r²SCAN run on cubic LaPrSn6 [Fm-3m] finished: K0 = 60 GPa
r2SCAN+rVV10 run on hexagonal Li3Sr4CuAs4 [P6_3/mmc] finished: K0 = 49 GPa
r2SCAN+rVV10 run on triclinic KNa(HNO3)4(NO3)2 [P1] finished: K0 = 18 GPa
r²SCAN run on Ta6Au7C4 [R-3m] finished: K0 = 203 GPa
r²SCAN run on hexagonal BaCuSb [P6_3/mmc] finished: K0 = 49 GPa
r²SCAN run on triclinic Y8AlSi2O16(AsO4) [P1] finished: K0 = 91 GPa
r²SCAN run on monoclinic Zn2As2O7 (zinc pyroarsenate) [P2_1/c] finished: K0 = 85 GPa
r²SCAN run on orthorhombic La3CSb [Pnma] finished: K0 = 58 GPa